## CaCrNiAs2 [I-4m2], (001) surface, ending in half a plane of Ca over As
DFT-r2SCAN results
magnetization integrated within the sphere around each topmost Ni atom: 0.57 Bohr magnetons
magnetization integrated within the sphere around each topmost Cr atom: 2.63 Bohr magnetons